lutetium monotelluride [P6$_3$/mmc] by DFT (PBEsol) => formation energy -1.2 eV/atom